Simulation summary

scalar-relativistic CCSD(T) predicts that the Si + Bi system (two neutral atoms in free space) (zero of energy at infinitely separated atoms, lowest electronic state obtained) (remark: not checked against measurements; lacks spin-orbit coupling, which matters here) has a pair potential V(r) at r = 1 Å of 146.0 eV, a pair potential V(r) at r = 1.1 Å of 95.21 eV, a pair potential V(r) at r = 1.2 Å of 63.16 eV, a pair potential V(r) at r = 1.3 Å of 42.13 eV, a pair potential V(r) at r = 1.4 Å of 27.86 eV and a pair potential V(r) at r = 1.5 Å of 17.97 eV.
scalar-relativistic CCSD(T) predicts that an isolated pair of neutral Tc and Te atoms (lowest electronic state found, relative to the separate atoms) (remark: not checked against measurements) has a pair potential V(r) at r = 0.8 Å of 631.3 eV, a pair potential V(r) at r = 0.9 Å of 398.8 eV, a pair potential V(r) at r = 1 Å of 260.0 eV, a pair potential V(r) at r = 1.1 Å of 171.8 eV, a pair potential V(r) at r = 1.2 Å of 113.9 eV and a pair potential V(r) at r = 1.3 Å of 75.21 eV.
scalar-relativistic CCSD(T) gives the La + Au system (two neutral atoms in free space) (zero of energy at infinitely separated atoms, lowest electronic state obtained) (remark: not checked against measurements) a pair potential V(r) at r = 1.6 Å of 22.62 eV, a pair potential V(r) at r = 1.8 Å of 8.319 eV, a pair potential V(r) at r = 2 Å of 1.928 eV, a pair potential V(r) at r = 2.2 Å of -1.110 eV and a pair potential V(r) at r = 2.4 Å of -2.552 eV.
scalar-relativistic Hartree-Fock predicts that the Xe + Cs system (two neutral atoms in free space) (zero of energy at infinitely separated atoms, lowest electronic state obtained) (remark: not checked against measurements) has a pair potential V(r) at r = 2.4 Å of 6.512 eV, a pair potential V(r) at r = 2.6 Å of 3.772 eV, a pair potential V(r) at r = 2.8 Å of 2.181 eV, a pair potential V(r) at r = 3 Å of 1.267 eV, a pair potential V(r) at r = 3.25 Å of 0.656 eV and a pair potential V(r) at r = 3.5 Å of 0.358 eV.
scalar-relativistic LDA predicts that an isolated pair of neutral Rb and Tl atoms (lowest electronic state found, relative to the separate atoms) (remark: not checked against measurements; lacks spin-orbit coupling, which matters here) has a pair potential V(r) at r = 1.1 Å of 172.1 eV, a pair potential V(r) at r = 1.2 Å of 114.2 eV, a pair potential V(r) at r = 1.3 Å of 77.15 eV, a pair potential V(r) at r = 1.4 Å of 52.82 eV, a pair potential V(r) at r = 1.5 Å of 36.52 eV and a pair potential V(r) at r = 1.6 Å of 25.45 eV.
scalar-relativistic MP2 gives an isolated pair of neutral H and Mg atoms (lowest electronic state found, relative to the separate atoms) (remark: not checked against measurements) a pair potential V(r) at r = 0.05 Å of 2541.4 eV, a pair potential V(r) at r = 0.07 Å of 1641.3 eV, a pair potential V(r) at r = 0.1 Å of 997.8 eV, a pair potential V(r) at r = 0.125 Å of 710.9 eV, a pair potential V(r) at r = 0.15 Å of 527.1 eV and a pair potential V(r) at r = 0.2 Å of 312.8 eV.
scalar-relativistic PBE0 gives the N + Cl system (two neutral atoms in free space) (zero of energy at infinitely separated atoms, lowest electronic state obtained) (remark: not checked against measurements) a pair potential V(r) at r = 0.35 Å of 819.9 eV, a pair potential V(r) at r = 0.4 Å of 585.4 eV, a pair potential V(r) at r = 0.45 Å of 432.7 eV, a pair potential V(r) at r = 0.5 Å of 330.1 eV, a pair potential V(r) at r = 0.6 Å of 204.8 eV and a pair potential V(r) at r = 0.7 Å of 121.9 eV.
scalar-relativistic CCSD(T) predicts that an isolated pair of neutral Pd and Re atoms (lowest electronic state found, relative to the separate atoms) (remark: not checked against measurements) has a pair potential V(r) at r = 0.4 Å of 7765.3 eV and a pair potential V(r) at r = 1 Å of 245.2 eV.
scalar-relativistic r²SCAN gives an isolated pair of neutral Os and Bi atoms (lowest electronic state found, relative to the separate atoms) (remark: not checked against measurements) a pair potential V(r) at r = 1 Å of 376.9 eV and a pair potential V(r) at r = 1.1 Å of 242.1 eV.
scalar-relativistic PBE0 gives the K + La system (two neutral atoms in free space) (zero of energy at infinitely separated atoms, lowest electronic state obtained) (remark: not checked against measurements) a pair potential V(r) at r = 0.25 Å of 10884.5 eV, a pair potential V(r) at r = 0.3 Å of 7014.7 eV, a pair potential V(r) at r = 0.35 Å of 4731.2 eV, a pair potential V(r) at r = 0.4 Å of 3330.1 eV, a pair potential V(r) at r = 0.45 Å of 2428.9 eV and a pair potential V(r) at r = 0.5 Å of 1807.6 eV.
scalar-relativistic ωB97M-V predicts that the Cl + Tc system (two neutral atoms in free space) (zero of energy at infinitely separated atoms, lowest electronic state obtained) (remark: not checked against measurements) has a pair potential V(r) at r = 0.25 Å of 7902.5 eV, a pair potential V(r) at r = 0.3 Å of 5215.1 eV, a pair potential V(r) at r = 0.35 Å of 3635.0 eV, a pair potential V(r) at r = 0.4 Å of 2546.2 eV, a pair potential V(r) at r = 0.45 Å of 1814.7 eV and a pair potential V(r) at r = 0.5 Å of 1332.4 eV.
scalar-relativistic PBE0 predicts that the Rb + Sb system (two neutral atoms in free space) (zero of energy at infinitely separated atoms, lowest electronic state obtained) (remark: not checked against measurements) has a pair potential V(r) at r = 0.7 Å of 957.1 eV, a pair potential V(r) at r = 0.8 Å of 581.1 eV, a pair potential V(r) at r = 0.9 Å of 362.2 eV, a pair potential V(r) at r = 1 Å of 235.2 eV, a pair potential V(r) at r = 1.1 Å of 158.0 eV and a pair potential V(r) at r = 1.2 Å of 108.5 eV.